Simulation summary

AuCsO<sub>2</sub> (space group C2/m, no. 12)
functional: hybrid DFT (HSE06)
atomic volume: 21 Å³ per atom

rammelsbergite (As<sub>2</sub>Ni) (space group Pnnm, no. 58)
functional: TM
DOS within ~0.2 eV of E<sub>F</sub>: 0.378 states/eV per atom

AgCNO (space group Cmcm, no. 63), +2% biaxial strain in the (100) plane, other dimensions held
functional: GLLB-SC
calculated minimum vertical band gap: 3.593 eV

AgCsF<sub>6</sub>Pb (space group P312, no. 149)
functional: CAM-B3LYP
calculated minimum vertical band gap: 6.219 eV

GeNa<sub>2</sub>S<sub>3</sub>TeZn (space group Cm, no. 8)
functional: hybrid DFT (HSE06)
atomic volume: 24 Å³ per atom

NaBiTe2 (space group R3m)
functional: PET-MAD-S 1.6 (machine-learned potential)
elastic stiffness constant C<sub>44</sub>: 6.41 GPa
ν<sub>VRH</sub>: 0.324
isotropic aggregate V<sub>P</sub>: 2.666 km/s
isotropic aggregate V<sub>S</sub>: 1.359 km/s
elastic Debye temperature θ<sub>D</sub>: 140.3 K

Cu<sub>2</sub>IrTi (space group Fm-3m, no. 225)
functional: DFT-LDA
DOS within ~0.2 eV of E<sub>F</sub>: 1.397 states/eV per atom
mean Fermi velocity ⟨v<sub>F</sub>⟩: 2.217 10⁵ m/s

LiTaRuSi (space group F-43m)
functional: DFT (PBEsol)
formation energy from the elements: -0.5 eV/atom

Cu<sub>2</sub>PS<sub>4</sub> (space group I-42m, no. 121)
functional: DFT (PBEsol)
formation energy from the elements: -0.3 eV/atom

Mo2SiP (space group P4mm)
functional: r²SCAN+D3(BJ)-ATM
basal-plane ρλ: 12.88 10⁻¹⁶ Ω m²
ρ<sub>0</sub> × λ (∥ c): 13.87 10⁻¹⁶ Ω m²

Y2ZnSb4 (space group P-4m2)
functional: optPBE-vdW
DOS within ~0.2 eV of E<sub>F</sub>: 0.351 states/eV per atom

Al<sub>2</sub>AsSb (space group R3m, no. 160)
functional: MVS
electron effective mass m*: 0.33 m_0

Ru<sub>3</sub>W<sub>5</sub> (space group Pm, no. 6), on the lattice of W5Mo3
functional: DFT (r2SCAN)
mean nearest-neighbour (NN) spacing: 2.567 Å
average Ru-site bond length (first coordination sphere): 2.896 Å

Ge<sub>2</sub>PtS<sub>2</sub>Te (space group P3m1, no. 156)
functional: DFT (PBEsol)
formation energy from the elements: -0.1 eV/atom

Cd5ZnS4Se2 (space group P3m1)
functional: DFT (PBEsol)
elastic Debye temperature θ<sub>D</sub>: 211.7 K

Cs2SnCl2I2 (space group I4/mmm)
functional: r²SCAN+rVV10
remark: doubtful: it includes the strain energy of another functional's geometry
formation energy from the elements: -1.7 eV/atom